Calculated properties

## monoclinic La5W2O12 (No. 12)
r²SCAN+U results
magnetic moment: 0.1 μB per atom

## KEuVO4 (Cmcm)
r2SCAN results
magnetic moment: 1.0 μB per atom

## monoclinic Ag2CrO5 (No. 15)
r2SCAN results
magnetic moment: 0.0 μB per atom

## triclinic KCe2Br8 (No. 2)
r²SCAN+U results
magnetic moment: 0.1 μB per atom